{"compound": "Lu₆FeSb₂", "space_group": "P6̄2m, hexagonal", "method": "r2SCAN+SOC", "orbital moments (spins along c, Fe) [μB]": 0.035}
{"compound": "V₅Fe₄P₄", "space_group": "I4/m, tetragonal", "method": "r²SCAN", "Curie temperature [K]": 552, "spin wave stiffness [meV Å²]": 140, "exchange stiffness [pJ/m]": 4.2}
{"compound": "MgHf₂O₅", "space_group": "Cmcm, orthorhombic", "system": "Hf antisite on the Mg site (HfMg)", "method": "r2SCAN with HSE06 band edges", "zero phonon line (hole capture at charge 0) [eV]": 5.15, "relaxation energy (hole capture at charge 0) [eV]": 1.47, "mean phonon energy (hole capture at charge 0) [meV]": 45, "classical barrier to nonradiative capture (hole capture at charge 0) [eV]": 2.29, "emission peak if radiative (hole capture at charge 0) [eV]": 3.67, "emission width at 300 K (hole capture at charge 0) [eV]": 0.73}
{"compound": "CuIn₂AsS₂", "space_group": "I4̄m2, tetragonal", "method": "HSE06+SOC", "undoped conductivity over relaxation time (a, 600 K) [×10¹⁸ per Ω m s]": 0.011, "undoped conductivity over relaxation time (a, 900 K) [×10¹⁸ per Ω m s]": 0.15, "undoped conductivity over relaxation time (c, 600 K) [×10¹⁸ per Ω m s]": 0.012, "undoped conductivity over relaxation time (c, 900 K) [×10¹⁸ per Ω m s]": 0.17}
{"compound": "Fd-3m Si(110) on Fd-3m Bi2Sn2O7(110)", "method": "r2SCAN+rVV10 with HSE06 band edges", "conduction offset (film less substrate) [eV]": -0.13}
{"compound": "CoSb3", "space_group": "Im-3", "method": "revTPSS", "calculated least direct gap [eV]": 0.36, "expt.": "band gap = 0.23 eV (skutterudite)"}
{"compound": "Sc2RhAu", "space_group": "P4/mmm", "system": "197Au Mössbauer spectrum", "method": "r²SCAN", "quadrupole splitting (Au) [mm/s]": 0.14, "field gradient Vzz (Au) [×10²¹ V/m²]": 1.32, "field gradient's asymmetry (Au)": 0.00}
{"compound": "La2YMg", "space_group": "I4/mmm", "method": "r²SCAN", "field gradient Vzz (Y) [×10²¹ V/m²]": 1.01, "field gradient's asymmetry (Y)": 0.24, "field gradient Vzz (Mg) [×10²¹ V/m²]": -0.03}
{"compound": "BaCa₂MgCu", "space_group": "P4/mmm, tetragonal", "method": "r²SCAN", "field gradient Vzz (Ca) [×10²¹ V/m²]": -4.33, "field gradient's asymmetry (Ca)": 0.08, "quadrupole coupling size (Ca) [MHz]": 4.28, "highest NQR line (Ca) [MHz]": 0.916}
{"compound": "Cs3Bi3NpSe8", "space_group": "R-3m", "method": "r2SCAN+rVV10", "mean Bader basin volume (Cs) [Å³]": 38.2, "mean Bader basin volume (Bi) [Å³]": 24.0, "mean Bader basin volume (Np) [Å³]": 20.6, "mean Bader basin volume (Se) [Å³]": 37.0}
{"compound": "Y₅Ir₂O₁₂", "space_group": "C2/m, monoclinic", "method": "HSE06", "calculated least direct gap [eV]": 0.98}
{"compound": "skippenite (Bi₂TeSe₂)", "space_group": "R3̄m, rhombohedral", "method": "HSE06+SOC", "undoped Seebeck coefficient (c, 300 K) [μV/K]": 33}
{"compound": "CrSnSe3", "space_group": "R-3", "method": "r2SCAN+SOC", "orbital moments (spins along c, Cr) [μB]": -0.010, "orbital moments (spins along a, Cr) [μB]": 0.002}
{"compound": "Ba3CaSi2", "space_group": "Ibam", "system": "Si vacancy", "method": "DD-RSH-CAM", "remark": "further charges may be stable", "transition level above valence band (+2/+1) [eV]": 0.16, "transition level below conduction band (+2/+1) [eV]": 0.07}
{"compound": "La₂MgIr₃As₄", "space_group": "P4̄m2, tetragonal", "method": "r²SCAN", "elastic constant (C44) [GPa]": 38.6}
{"compound": "AuSnNb2S4", "space_group": "P-3m1", "system": "197Au Mössbauer spectrum", "method": "r²SCAN", "quadrupole splitting (Au) [mm/s]": -4.31, "field gradient Vzz (Au) [×10²¹ V/m²]": -40.6, "field gradient's asymmetry (Au)": 0.00}